Compound & System & Method & Remark & ΔH$_{rxn}$(298 K) [eV] \\
\hline
the reaction Cu(hfac)2(g) + 3 AlH3(N(CH3)3)(g) → CuAl(s) + 2 AlH2(hfac)(g) + 3 N(CH3)3(g) + 5/2 H2(g) & hfac: hexafluoroacetylacetonate & ωB97M(2) with measured sublimation enthalpies and rev-vdW-DF2's formation energy of the solid & the same calculation in ωB97M-V missed its lab check & -3.01 \\
reaction RhCp(CO)2(g) + 29/6 O3(g) → Rh(s) + 7 CO2(g) + 5/2 H2O(g) & - & ωB97M(2) with measured sublimation enthalpies & the same calculation in ωB97M-V missed its lab check & -41.34 \\
the reaction Co(iPr-amd)2(g) + SiH3CH3(g) → CoSi(s) + 4 CH3CCH(g) + 2 CH3CN(g) + 1/2 C2H4(g) + 8 H2(g) + N2(g) & iPr-amd: N,N'-diisopropylacetamidinate & ωB97M(2) with measured sublimation enthalpies and rev-vdW-DF2's formation energy of the solid & the same calculation in ωB97M-V missed its lab check & 10.52 \\
the reaction 3 RhCl(PF3)2(g) + 11/4 Si2H6(g) → Rh3Si4(s) + 6 PF3(g) + 3/2 SiCl2(g) + 33/4 H2(g) & - & ωB97M(2) with measured sublimation enthalpies and rev-vdW-DF2's formation energy of the solid & the same calculation in ωB97M-V missed its lab check & -6.86 \\
reaction 1/2 [Cu(Me-amd)]2(g) + 1/2 CH3CH2OH(g) → Cu(s) + HMe-amd(g) + 1/2 CH3CHO(g) & HMe-amd: N,N'-dimethylacetamidine, Me-amd: N,N'-dimethylacetamidinate & ωB97M(2) with measured sublimation enthalpies & the same calculation in ωB97M-V missed its lab check & 0.09 \\
overall reaction 5 Ti[N(CH$_3$)$_2$]4(g) + 3 Si$_2$H$_6$(g) → Ti$_5$Si$_3$(s) + 20 CH$_3$NCH$_2$(g) + 13 H$_2$(g) + 3 SiH$_4$(g) & - & ωB97M-V with measured sublimation enthalpies and rev-vdW-DF2's formation energy of the solid & this method missed its lab check & 19.45 \\
reaction Ni(Me-amd)2(g) + 2 Al(CH3)3(g) → NiAl(s) + Al(Me-amd)(CH3)2(g) + CH3NC(CH3)NCH2(g) + 1/2 H2(g) + 4 CH3(g) & Me-amd: N,N'-dimethylacetamidinate & CCSD(T) with measured sublimation enthalpies and rev-vdW-DF2's formation energy of the solid & - & 4.51 \\
reaction 3 MoO2Cl2(g) + 4 NH3(g) → Mo(s) + 2 MoOCl3(g) + 2 H2(g) + 2 N2(g) + 4 H2O(g) & - & ωB97M-V with measured sublimation enthalpies & this method missed its lab check & 0.54 \\
the reaction Co(iPr-amd)2(g) + 2 SiH3N(CH3)2(g) → CoSi2(s) + 4 CH2CNCCH(g) + 2 CH3NCH2(g) + 15 H2(g) & iPr-amd: N,N'-diisopropylacetamidinate & ωB97M(2) with measured sublimation enthalpies and rev-vdW-DF2's formation energy of the solid & the same calculation in ωB97M-V missed its lab check & 23.13 \\
reaction Co(tmeda)Cl2(g) + chd(g) → Co(s) + tmeda(g) + C6H6(g) + 2 HCl(g) & chd: 1,3-cyclohexadiene, tmeda: tetramethylethylenediamine & ωB97M(2) with measured sublimation enthalpies & the same calculation in ωB97M-V missed its lab check & 1.30 \\
reaction Ru(dmbd)(CO)3(g) + AlH(CH3)2(g) → RuAl(s) + 25/14 CHCCCH(g) + 3 CO(g) + 5 H2(g) + 6/7 CH4(g) & dmbd: 2,3-dimethylbutadiene & CCSD(T) with measured sublimation enthalpies and rev-vdW-DF2's formation energy of the solid & - & 8.03 \\
reaction Ru(CH3)Cp(CO)2(g) + 23/4 NH3(g) → Ru(s) + 23/4 HCN(g) + 2 CO(g) + 37/4 H2(g) + 1/4 CH4(g) & - & CCSD(T) with measured sublimation enthalpies & - & 10.16 \\